MgSc2B6(10-10) slab (space group P6/mmm, no. 191), 18.6 Å film
functional: WC
work function: 3.47 eV

TaPdZn2(110) slab (space group P4/mmm, no. 123), 4.1 Å film
functional: MS-PBEl
remark: doubtful: the k-mesh, or the interpolation on it, may be too coarse
work function: 4.23 eV

CrFeCoGa(110) slab (space group F-43m, no. 216), 8.0 Å film
functional: DFT-PBEsol
remark: doubtful
work function: 4.87 eV

AuCuSnBi(11-20) slab (space group P3m1, no. 156), 6.5 Å film
functional: DFT-PBEsol
work function: 4.49 eV